Calculated properties

Au_6 on O-terminated TiN(111), O filling every site of the next N layer, most stable configuration found, no reaction with the surface by r2SCAN+rVV10 (remark: this method missed its lab check; a larger cell may hold a lower, longer shape; rests on an intact structure that is metastable against reacting with the surface; an idealized termination) → average adatom–adatom binding energy per atom of the cluster, isolated-adatom reference (positive = attractive) 1.78 eV, energy to remove one atom from the cluster as an isolated adatom 2.09 eV, E_4 + E_2 − E$_N$ (adsorbed clusters, N the total number of atoms) 2.25 eV, E_3 + E_3 − E$_N$ (adsorbed clusters, N the total number of atoms) 1.80 eV
a 3-atom Co cluster on bare Si(100), with buckled dimers (p(2×2)), lowest form found, unreacted with the surface by rev-vdW-DF2 (remark: the same calculation in r2SCAN+rVV10 missed its lab check; an atom lies within the surface; rests on an intact structure that is metastable against reacting with the surface) → average adatom–adatom binding energy per atom of the cluster, isolated-adatom reference (positive = attractive) -0.05 eV, energy to remove one atom from the cluster as an isolated adatom -0.01 eV, E$_{form}$ per atom (vs. bulk metal) 0.89 eV, binding energy per atom relative to free atoms (positive = bound) 4.28 eV
Mo_6 cluster on α-cristobalite SiO$_2$(101) functionalized with F at 4.9 per nm², most stable configuration found, no reaction with the surface by HSE06+D3(BJ)//r2SCAN+rVV10 (remark: the same calculation in r2SCAN+rVV10 missed its lab check; rests on an intact structure that is metastable against reacting with the surface) → average adatom–adatom binding energy per atom of the cluster, isolated-adatom reference (positive = attractive) 2.43 eV, binding energy per atom relative to free atoms (positive = bound) 2.76 eV, E_4 + E_2 − E$_N$ (adsorbed clusters, N the total number of atoms) 4.63 eV